orthorhombic HfO2 in Pmn21 / DFT-LDA / calculated lowest direct band-gap energy E_dir: 3.949 eV; vs measured: HfO2 (phase not stated): smallest direct gap = 5.9 eV
Mg3MoN4 in Pmn21, +0.75% biaxial strain in the (010) plane / HSE06 hybrid DFT / calculated lowest direct band-gap energy E_dir: 4.421 eV / E_strain: 0.833 meV atom⁻¹ / average in-plane normal stress (+ tensile, − compressive): 1.528 GPa
epsilon-Bi2O3, -2.4% biaxial strain in the (001) plane / HSE06 hybrid DFT / calculated lowest direct band-gap energy E_dir: 3.129 eV; vs measured: unstrained Bi2O3 (β, tetragonal, P-421c): band gap = 2.58 eV
tetragonal BeAg2F4 in I-42m / SCAN / calculated lowest direct band-gap energy E_dir: 1.784 eV
rhombohedral Ca3SeO6 in R-3 / DD-r2SCANH / calculated lowest direct band-gap energy E_dir: 6.571 eV
SrGaSiH in P3m1, -1.2% biaxial strain in the (10-10) plane / HSE06 hybrid DFT / calculated lowest direct band-gap energy E_dir: 1.690 eV / E_strain: 2.113 meV atom⁻¹ / average in-plane normal stress (+ tensile, − compressive): -1.479 GPa
monoclinic Cs2AsGeH in P21/m / HSE06 hybrid DFT / calculated lowest direct band-gap energy E_dir: 0.957 eV
monoclinic Cd4Se3Te in Cm, +1.2% biaxial strain in the (100) plane / HSE06@PBE / calculated lowest direct band-gap energy E_dir: 1.113 eV
rhombohedral UCdO4 in R-3m, +1.5% biaxial strain in the (0001) plane / HSE06 hybrid DFT / calculated lowest direct band-gap energy E_dir: 3.751 eV / harmonic mean of the directional hole effective masses: 1.726 mₑ
orthorhombic PbMgLa2O5 in Immm, on the lattice of BaMgLa2O5 / rSCAN / calculated lowest direct band-gap energy E_dir: 2.359 eV
C20H10Cl8O4 in P-1 / DD-PBE0 / calculated lowest direct band-gap energy E_dir: 4.319 eV
monoclinic Ta2PdS6 in C2/m, +3% biaxial strain in the (100) plane, other dimensions held / HSE06+D3(BJ) / calculated lowest direct band-gap energy E_dir: 1.056 eV / E_strain: 21.34 meV atom⁻¹ / average in-plane normal stress (+ tensile, − compressive): 5.862 GPa